Calculated properties

Crystal  Space group  System  Theory  Remark  Result
fcc Rn  -  face-centered cubic starting structure  DFT (LDA)  -  VRH Poisson's ratio 0.289
CoPd2Ge4  C2/m  -  DFT-PBEsol  -  formation energy per atom -0.33 eV/atom
PdCo3GeSi3  R3  -  PET-OMat-S (machine-learned potential)  without LO-TO splitting  highest phonon wavenumber at q = 0 (without LO–TO splitting) 381 cm⁻¹
ordered Ba₀.₅Ca₀.₅Mg₂As₂  Cmme  -  DFT-r2SCAN  -  average electron effective mass 0.28 m_e